{"compound": "chalcopyrite lithium gallium selenide", "method": "PET-MAD-S 1.6 (machine-learned potential)", "bulk modulus [GPa]": 38}
{"compound": "Mg2Au4Se3S5", "space_group": "P1, No. 1", "method": "PET-OMat-S (machine-learned potential)", "transverse speed of sound in a polycrystal [km/s]": 1.861, "elastic Debye temperature [K]": 224.4}